barium cobalt nickel germanide (Ba6CoNi2Ge3) (Cm, monoclinic) by DFT-PBEsol => average distance between Ni and its 3 nearest neighbours 2.461 Å, average distance between Co and its 3 nearest neighbours 2.422 Å